* the reaction MoF6(g) + 3 H2O(g) → Mo(s) + 3/2 O2(g) + 6 HF(g): optB88-vdW//rev-vdW-DF2 (remark: this method missed its lab check, putting depositions too far uphill) ΔE_elec of reaction 9.03 eV, thermodynamic driving force as ΔG of reaction at 200 °C, each gas at 1 bar 6.52 eV, thermodynamic driving force as ΔG of reaction at 300 °C, each gas at 1 bar 6.04 eV, thermodynamic driving force as ΔG of reaction at 400 °C, each gas at 1 bar 5.55 eV
* reaction Rh(hfac)(CO)2(g) + 7 H2O(g) → Rh(s) + CF3CHO(g) + 5 CO2(g) + 11/2 H2(g) + 3 HF(g), hfac: hexafluoroacetylacetonate: RPBE//rev-vdW-DF2 (remark: this method missed its lab check, putting depositions too far uphill) ΔE_elec of reaction -0.12 eV, thermodynamic driving force as ΔG of reaction at 200 °C, each gas at 1 bar -5.11 eV, thermodynamic driving force as ΔG of reaction at 300 °C, each gas at 1 bar -5.91 eV, thermodynamic driving force as ΔG of reaction at 400 °C, each gas at 1 bar -6.73 eV
* reaction CoCp2(g) + 2 Al(CH3)2Cl(g) + 6 H2(g) → CoAl(s) + Al(CH3)Cl2(g) + 2 CH3CHCH2(g) + 2 C2H4(g) + CH3(g) + 2 CH4(g): optB88-vdW//rev-vdW-DF2 (remark: this method missed its lab check, putting depositions too far uphill) ΔE_elec of reaction -2.58 eV, thermodynamic driving force as ΔG of reaction at 200 °C, each gas at 1 bar -1.47 eV, thermodynamic driving force as ΔG of reaction at 300 °C, each gas at 1 bar -1.43 eV, thermodynamic driving force as ΔG of reaction at 400 °C, each gas at 1 bar -1.36 eV
* reaction Ru(Me-amd)2(CO)2(g) + 2 H2O(g) → Ru(s) + 2 CH3NC(CH3)NCH2(g) + 2 CO2(g) + 3 H2(g), Me-amd: N,N'-dimethylacetamidinate: rev-vdW-DF2 (remark: this method missed its lab check, putting depositions too far uphill) ΔE_elec of reaction 3.10 eV, thermodynamic driving force as ΔG of reaction at 200 °C, each gas at 1 bar 0.02 eV, thermodynamic driving force as ΔG of reaction at 300 °C, each gas at 1 bar -0.48 eV, thermodynamic driving force as ΔG of reaction at 400 °C, each gas at 1 bar -0.98 eV
* reaction NiCp(NO)(g) + 2/3 Si3H8(g) → NiSi2(s) + 1/3 CpH(g) + 2/3 C2H2(g) + HCN(g) + CO(g) + 3 H2(g): optB88-vdW//rev-vdW-DF2 (remark: this method missed its lab check, putting depositions too far uphill) ΔE_elec of reaction 0.30 eV, thermodynamic driving force as ΔG of reaction at 200 °C, each gas at 1 bar -2.71 eV, thermodynamic driving force as ΔG of reaction at 300 °C, each gas at 1 bar -3.26 eV, thermodynamic driving force as ΔG of reaction at 400 °C, each gas at 1 bar -3.82 eV
* reaction Ru(acac)3(g) + 1/3 Si3H8(g) → RuSi(s) + 17/6 CH3CHO(g) + 37/12 C2H4(g) + 19/6 CO(g), acac: acetylacetonate: r²SCAN+rVV10//rev-vdW-DF2 (remark: this method missed its lab check, putting depositions too far uphill) ΔE_elec of reaction 5.44 eV, thermodynamic driving force as ΔG of reaction at 200 °C, each gas at 1 bar -1.06 eV, thermodynamic driving force as ΔG of reaction at 300 °C, each gas at 1 bar -2.30 eV, thermodynamic driving force as ΔG of reaction at 400 °C, each gas at 1 bar -3.53 eV
* the reaction 1/2 [IrCl3]2(g) + 3/4 Si2H6(g) → Ir(s) + 3/2 SiCl2(g) + 9/4 H2(g): r²SCAN+rVV10//rev-vdW-DF2 (remark: this method missed its lab check, putting depositions too far uphill) ΔE_elec of reaction -1.98 eV, thermodynamic driving force as ΔG of reaction at 200 °C, each gas at 1 bar -3.66 eV, thermodynamic driving force as ΔG of reaction at 300 °C, each gas at 1 bar -3.97 eV, thermodynamic driving force as ΔG of reaction at 400 °C, each gas at 1 bar -4.29 eV
* reaction Al(CH3)3(g) + RuO4(g) + 9/2 H2(g) → RuAl(s) + C2H6(g) + CH4(g) + 4 H2O(g): rev-vdW-DF2 (remark: this method missed its lab check, putting depositions too far uphill) ΔE_elec of reaction -8.96 eV, thermodynamic driving force as ΔG of reaction at 200 °C, each gas at 1 bar -7.79 eV, thermodynamic driving force as ΔG of reaction at 300 °C, each gas at 1 bar -7.73 eV, thermodynamic driving force as ΔG of reaction at 400 °C, each gas at 1 bar -7.65 eV
* reaction 3 IrF6(g) + 35/4 SiH4(g) → Ir3Si5(s) + 15/4 SiF4(g) + 16 H2(g) + 3 HF(g): r²SCAN+rVV10//rev-vdW-DF2 (remark: this method missed its lab check, putting depositions too far uphill) ΔE_elec of reaction -44.62 eV, thermodynamic driving force as ΔG of reaction at 200 °C, each gas at 1 bar -50.39 eV, thermodynamic driving force as ΔG of reaction at 300 °C, each gas at 1 bar -51.53 eV, thermodynamic driving force as ΔG of reaction at 400 °C, each gas at 1 bar -52.71 eV
* the reaction 2 Ni(EtCp)2(g) + 1/2 Si2Cl6(g) + 7/2 H2(g) → Ni2Si(s) + 4 EtCpH(g) + 3 HCl(g), EtCpH: 1-ethylcyclopentadiene: optB88-vdW//rev-vdW-DF2 (remark: this method missed its lab check, putting depositions too far uphill) ΔE_elec of reaction -0.91 eV, thermodynamic driving force as ΔG of reaction at 200 °C, each gas at 1 bar -1.63 eV, thermodynamic driving force as ΔG of reaction at 300 °C, each gas at 1 bar -1.83 eV, thermodynamic driving force as ΔG of reaction at 400 °C, each gas at 1 bar -2.02 eV
* reaction 3 Ni(CH2CHCH2)Cp(g) + 1/2 [AlCl3]2(g) + 9/10 H2(g) → Ni3Al(s) + 24/5 CpH(g) + 3 HCl(g): optB88-vdW//rev-vdW-DF2 (remark: this method missed its lab check, putting depositions too far uphill) ΔE_elec of reaction 1.45 eV, thermodynamic driving force as ΔG of reaction at 200 °C, each gas at 1 bar -1.00 eV, thermodynamic driving force as ΔG of reaction at 300 °C, each gas at 1 bar -1.48 eV, thermodynamic driving force as ΔG of reaction at 400 °C, each gas at 1 bar -1.93 eV
* reaction MoOCl4(g) + 4 SiHCl3(g) + 3 H2(g) → MoSi2(s) + SiCl4(g) + SiCl3OH(g) + 9 HCl(g): optB88-vdW//rev-vdW-DF2 (remark: this method missed its lab check, putting depositions too far uphill) ΔE_elec of reaction 3.11 eV, thermodynamic driving force as ΔG of reaction at 200 °C, each gas at 1 bar 1.28 eV, thermodynamic driving force as ΔG of reaction at 300 °C, each gas at 1 bar 0.89 eV, thermodynamic driving force as ΔG of reaction at 400 °C, each gas at 1 bar 0.50 eV